Computed values

crystal; space group; case; functional; remark; highest optical phonon frequency at Γ [1/cm]
indium aluminum arsenide (In4AlAs5); I-4; -; r²SCAN; without LO-TO splitting; 334
SrZn2Ga; R-3m; -; PBEsol; without LO-TO splitting; 200
sodium thorium arsenide (Na2ThAs2); P-3m1; +2.4% equibiaxial strain in (11-20); HSE06; without LO-TO splitting; 190
strontium gold silicide (SrAu2Si2); I4/mmm; -; r²SCAN; "doubtful; without LO-TO splitting"; 375